DFT results

Within harmonic transition-state theory on r2SCAN+rVV10//rev-vdW-DF2, dissociation of adsorbed CH2NH2 into CHNH2* and H* on Al-terminated θ-CuAl2(001) (remark: the same calculation in rev-vdW-DF2 missed its lab check on barriers) is found to have a decadic logarithm of the forward rate coefficient in s⁻¹ at 200 °C of -0.2, a decadic logarithm of the forward rate coefficient in s⁻¹ at 300 °C of 2.1, a decadic logarithm of the forward rate coefficient in s⁻¹ at 400 °C of 3.7 and a log10 of the reverse rate constant in s⁻¹ at 300 °C, per site at unit coverages of -0.4.
Within harmonic transition-state theory on rev-vdW-DF2, the reaction cyclo[CH2CH2CH2CHCHCH]* → chd* + H* on Si-terminated Mo5Si3(110) (chd: 1,3-cyclohexadiene) (remark: this method missed its lab check on barriers) is found to have a decadic logarithm of the forward rate coefficient in s⁻¹ at 200 °C of 7.6, a decadic logarithm of the forward rate coefficient in s⁻¹ at 300 °C of 8.6, a decadic logarithm of the forward rate coefficient in s⁻¹ at 400 °C of 9.2 and a log10 of the reverse rate constant in s⁻¹ at 300 °C, per site at unit coverages of 4.5.
Within harmonic transition-state theory on RPBE//rev-vdW-DF2, dissociation of adsorbed Ir(CH2CHCH) into Ir* and CH2CHCH* on Ir(111) (remark: the saddle has no imaginary mode on a rigid slab) is found to have a decadic logarithm of the forward rate coefficient in s⁻¹ at 200 °C of 0.0, a decadic logarithm of the forward rate coefficient in s⁻¹ at 300 °C of 2.1, a decadic logarithm of the forward rate coefficient in s⁻¹ at 400 °C of 3.6 and a log10 of the reverse rate constant in s⁻¹ at 300 °C, per site at unit coverages of 6.3.
Within harmonic transition-state theory on r2SCAN+rVV10//rev-vdW-DF2, CH3C(CH3)OH* dissociation to CH3C(CH3)O* + H* at the (0001) surface of ruthenium (remark: the same calculation in rev-vdW-DF2 missed its lab check on barriers) is found to have a decadic logarithm of the forward rate coefficient in s⁻¹ at 200 °C of 6.5, a decadic logarithm of the forward rate coefficient in s⁻¹ at 300 °C of 7.7, a decadic logarithm of the forward rate coefficient in s⁻¹ at 400 °C of 8.6 and a log10 of the reverse rate constant in s⁻¹ at 300 °C, per site at unit coverages of 1.4.
the reaction CH2NH* → CHNH* + H* on Co(0001) was studied in harmonic transition-state theory on optB88-vdW//rev-vdW-DF2 (remark: the same calculation in rev-vdW-DF2 missed its lab check on barriers), where its decadic logarithm of the forward rate coefficient in s⁻¹ at 200 °C equals 11.2, its decadic logarithm of the forward rate coefficient in s⁻¹ at 300 °C equals 11.6, its decadic logarithm of the forward rate coefficient in s⁻¹ at 400 °C equals 11.8, its log10 of the reverse rate constant in s⁻¹ at 300 °C, per site at unit coverages equals 8.3 and its log10 of the reaction probability per gas-surface collision at 300 °C equals 0.0.
Within harmonic transition-state theory on rev-vdW-DF2, the elementary step CH3OH* + F* → CH3O* + HF* on Mo(110) (remark: this method missed its lab check on barriers; a lower minimum lies just before the saddle) is found to have a log10 of the forward rate constant in s⁻¹ at 200 °C, per site at unit coverages of 8.9, a log10 of the forward rate constant in s⁻¹ at 300 °C, per site at unit coverages of 9.7 and a log10 of the forward rate constant in s⁻¹ at 400 °C, per site at unit coverages of 10.2.
Within harmonic transition-state theory on optB88-vdW//rev-vdW-DF2, the reaction CHNH* → CH* + NH* on Si/Ti-terminated C54-TiSi2(131) (axes a < b < c) (remark: the same calculation in rev-vdW-DF2 missed its lab check on barriers) is found to have a decadic logarithm of the forward rate coefficient in s⁻¹ at 200 °C of 2.5, a decadic logarithm of the forward rate coefficient in s⁻¹ at 300 °C of 4.5, a decadic logarithm of the forward rate coefficient in s⁻¹ at 400 °C of 5.9 and a log10 of the reverse rate constant in s⁻¹ at 300 °C, per site at unit coverages of -6.3.
Within harmonic transition-state theory on optB88-vdW//rev-vdW-DF2, the elementary step Al(N(CH3)2)(Cp)* → Al(Cp)* + N(CH3)2* on the Al/Rh termination of RhAl(110) (remark: the same calculation in rev-vdW-DF2 missed its lab check on barriers) is found to have a decadic logarithm of the forward rate coefficient in s⁻¹ at 200 °C of 6.1, a decadic logarithm of the forward rate coefficient in s⁻¹ at 300 °C of 7.2, a decadic logarithm of the forward rate coefficient in s⁻¹ at 400 °C of 8.0 and a log10 of the reverse rate constant in s⁻¹ at 300 °C, per site at unit coverages of 8.1.
Within harmonic transition-state theory on RPBE//rev-vdW-DF2, CHCC* dissociation to CCC* + H* at the (111) surface of nickel is found to have a decadic logarithm of the forward rate coefficient in s⁻¹ at 200 °C of 1.0, a decadic logarithm of the forward rate coefficient in s⁻¹ at 300 °C of 3.2, a decadic logarithm of the forward rate coefficient in s⁻¹ at 400 °C of 4.8 and a log10 of the reverse rate constant in s⁻¹ at 300 °C, per site at unit coverages of 6.7.
Within harmonic transition-state theory on RPBE//rev-vdW-DF2, CNH2* dissociation to CNH* + H* at the (110) surface of tungsten is found to have a decadic logarithm of the forward rate coefficient in s⁻¹ at 200 °C of 3.5, a decadic logarithm of the forward rate coefficient in s⁻¹ at 300 °C of 5.3, a decadic logarithm of the forward rate coefficient in s⁻¹ at 400 °C of 6.6 and a log10 of the reverse rate constant in s⁻¹ at 300 °C, per site at unit coverages of -0.2.
the reaction CH3CH2C* → CH3CHC* + H* on Rh(211) was studied in harmonic transition-state theory on rev-vdW-DF2 (remark: this method missed its lab check on barriers), where its decadic logarithm of the forward rate coefficient in s⁻¹ at 200 °C equals 7.7, its decadic logarithm of the forward rate coefficient in s⁻¹ at 300 °C equals 8.5, its decadic logarithm of the forward rate coefficient in s⁻¹ at 400 °C equals 9.2 and its log10 of the reverse rate constant in s⁻¹ at 300 °C, per site at unit coverages equals 6.3.
Within harmonic transition-state theory on RPBE//rev-vdW-DF2, AlCl2I(ads) → AlCl2(ads) + I(ads) on Al3Sc(111) with mixed Al/Sc termination is found to have a decadic logarithm of the forward rate coefficient in s⁻¹ at 200 °C of 11.5, a decadic logarithm of the forward rate coefficient in s⁻¹ at 300 °C of 11.7, a decadic logarithm of the forward rate coefficient in s⁻¹ at 400 °C of 11.8, a log10 of the reverse rate constant in s⁻¹ at 300 °C, per site at unit coverages of 9.9 and a log10 of the reaction probability per gas-surface collision at 300 °C of 0.0.
Within harmonic transition-state theory on optB88-vdW//rev-vdW-DF2, the reaction CH3C(CH2)(CH3)N* → CH3C(CH2)CH3* + N* on Si-terminated tetragonal MoSi2(112) (remark: the same calculation in rev-vdW-DF2 missed its lab check on barriers; the surface itself rearranges) is found to have a decadic logarithm of the forward rate coefficient in s⁻¹ at 200 °C of 6.6, a decadic logarithm of the forward rate coefficient in s⁻¹ at 300 °C of 7.9, a decadic logarithm of the forward rate coefficient in s⁻¹ at 400 °C of 8.8 and a log10 of the reverse rate constant in s⁻¹ at 300 °C, per site at unit coverages of 8.3.
Within harmonic transition-state theory on rev-vdW-DF2, the reaction Mo((CH3)3CN)(N(CH3)2)* → Mo((CH3)3CN)* + N(CH3)2* on Mo/N-terminated β-Mo2N(001) (remark: this method missed its lab check on barriers; the program warned about an electronic state) is found to have a decadic logarithm of the forward rate coefficient in s⁻¹ at 200 °C of -0.5, a decadic logarithm of the forward rate coefficient in s⁻¹ at 300 °C of 1.8, a decadic logarithm of the forward rate coefficient in s⁻¹ at 400 °C of 3.5 and a log10 of the reverse rate constant in s⁻¹ at 300 °C, per site at unit coverages of 11.5.
the reaction WCl5* → WCl4* + Cl* on Si-terminated tetragonal WSi2(112) precovered with 14.5 Si per nm² (1.24 nm² cell) was studied in harmonic transition-state theory on optB88-vdW//rev-vdW-DF2 (remark: the same calculation in rev-vdW-DF2 missed its lab check on clean surfaces' barriers; the search may have missed a lower arrangement of the layer), where its decadic logarithm of the forward rate coefficient in s⁻¹ at 200 °C equals 11.0, its decadic logarithm of the forward rate coefficient in s⁻¹ at 300 °C equals 11.4, its decadic logarithm of the forward rate coefficient in s⁻¹ at 400 °C equals 11.6 and its log10 of the reaction probability per gas-surface collision at 300 °C equals 0.0.
Within harmonic transition-state theory on rev-vdW-DF2, the reaction AlH(Cp)* → Al(Cp)* + H* on Al/Ir-terminated IrAl(110) (remark: this method missed its lab check on barriers; DFT didn't follow the whole path) is found to have a decadic logarithm of the forward rate coefficient in s⁻¹ at 200 °C of 6.4, a decadic logarithm of the forward rate coefficient in s⁻¹ at 300 °C of 7.6, a decadic logarithm of the forward rate coefficient in s⁻¹ at 400 °C of 8.4 and a log10 of the reverse rate constant in s⁻¹ at 300 °C, per site at unit coverages of 2.1.
Within harmonic transition-state theory on RPBE//rev-vdW-DF2, the reaction Al(CH3CH(CH2)CH3)Cl* → Al(CH3CH(CH2)CH3)* + Cl* on Al/Ni-terminated NiAl(110) (remark: no saddle was found on the path) is found to have a decadic logarithm of the forward rate coefficient in s⁻¹ at 200 °C of 8.1, a decadic logarithm of the forward rate coefficient in s⁻¹ at 300 °C of 9.1, a decadic logarithm of the forward rate coefficient in s⁻¹ at 400 °C of 9.8 and a log10 of the reverse rate constant in s⁻¹ at 300 °C, per site at unit coverages of 13.0.
the dissociation of SiI2N(C(CH3)(NCH3))(CH3)* into Me-amd* and SiI2* on Ru/Si-terminated RuSi(110) (CsCl structure) (Me-amd: N,N'-dimethylacetamidinate) was studied in harmonic transition-state theory on optB88-vdW//rev-vdW-DF2 (remark: the same calculation in rev-vdW-DF2 missed its lab check on barriers; further bonds break past the saddle), where its decadic logarithm of the forward rate coefficient in s⁻¹ at 200 °C equals 7.2, its decadic logarithm of the forward rate coefficient in s⁻¹ at 300 °C equals 8.1, its decadic logarithm of the forward rate coefficient in s⁻¹ at 400 °C equals 8.7 and its log10 of the reverse rate constant in s⁻¹ at 300 °C, per site at unit coverages equals 11.6.
Within harmonic transition-state theory on rev-vdW-DF2, Al(CH2CHCH2)(C2H5)2(a) → Al(CH2CHCH2)(C2H5)(a) + C2H5(a), CoAl(110), Al/Co termination (remark: this method missed its lab check on barriers; a bond is so stretched that an adsorbate may be little more than its pieces; close to its periodic image, so may depend on the cell's size; the barrier may be far too high, as the path may not begin at the reactant's lowest pose; the path may not begin at the reactant's pose) is found to have a decadic logarithm of the forward rate coefficient in s⁻¹ at 200 °C of 7.9, a decadic logarithm of the forward rate coefficient in s⁻¹ at 300 °C of 8.4 and a decadic logarithm of the forward rate coefficient in s⁻¹ at 400 °C of 8.8.
Within harmonic transition-state theory on rev-vdW-DF2, transfer of one Cl atom from adsorbed cyclo[CH(SiCl3)CHCHCHCH] to the surface, giving cyclo[CH(SiCl2)CHCHCHCH]*, on the silicon-terminated (111) facet of CoSi2 (remark: this method missed its lab check on barriers) is found to have a decadic logarithm of the forward rate coefficient in s⁻¹ at 200 °C of 0.2, a decadic logarithm of the forward rate coefficient in s⁻¹ at 300 °C of 2.5, a decadic logarithm of the forward rate coefficient in s⁻¹ at 400 °C of 4.0, a log10 of the reverse rate constant in s⁻¹ at 300 °C, per site at unit coverages of -2.2 and a log10 of the reaction probability per gas-surface collision at 300 °C of -9.2.
Within harmonic transition-state theory on RPBE//rev-vdW-DF2, the dissociation of adsorbed SiCl2N(C(CH3)(NCH(CH3)2))(CH(CH3)2) into adsorbed iPr-amd and adsorbed SiCl2 on Ni/Si-terminated NiSi(111) (iPr-amd: N,N'-diisopropylacetamidinate) is found to have a decadic logarithm of the forward rate coefficient in s⁻¹ at 200 °C of 0.2, a decadic logarithm of the forward rate coefficient in s⁻¹ at 300 °C of 2.4, a decadic logarithm of the forward rate coefficient in s⁻¹ at 400 °C of 3.9 and a log10 of the reverse rate constant in s⁻¹ at 300 °C, per site at unit coverages of -3.8.
Within harmonic transition-state theory on r2SCAN+rVV10//rev-vdW-DF2, CCHCHC_ad → 2 CHC_ad on N/Ti-terminated TiN(100) (remark: the same calculation in rev-vdW-DF2 missed its lab check on barriers; a much lower path may exist) is found to have a decadic logarithm of the forward rate coefficient in s⁻¹ at 200 °C of -4.4, a decadic logarithm of the forward rate coefficient in s⁻¹ at 300 °C of -0.8, a decadic logarithm of the forward rate coefficient in s⁻¹ at 400 °C of 1.7 and a log10 of the reverse rate constant in s⁻¹ at 300 °C, per site at unit coverages of 2.6.
Within harmonic transition-state theory on r2SCAN+rVV10//rev-vdW-DF2, the reaction Ti(N(CH3)2)2* → Ti(CH3NCH2)(N(CH3)2)* + H* on Al-terminated γ-TiAl(110) (remark: the same calculation in rev-vdW-DF2 missed its lab check on barriers; the energy of spin polarization is rev-vdW-DF2's; the barrier may be too low, as DFT didn't follow the whole path; the slab's lower magnetic state isn't used) is found to have a decadic logarithm of the forward rate coefficient in s⁻¹ at 200 °C of 7.9, a decadic logarithm of the forward rate coefficient in s⁻¹ at 300 °C of 8.8 and a decadic logarithm of the forward rate coefficient in s⁻¹ at 400 °C of 9.4.
Within harmonic transition-state theory on RPBE//rev-vdW-DF2, the reaction CCHCHO* → CCHCO* + H* on Cu(111) is found to have a decadic logarithm of the forward rate coefficient in s⁻¹ at 200 °C of 1.7, a decadic logarithm of the forward rate coefficient in s⁻¹ at 300 °C of 3.8, a decadic logarithm of the forward rate coefficient in s⁻¹ at 400 °C of 5.2 and a log10 of the reverse rate constant in s⁻¹ at 300 °C, per site at unit coverages of 7.2.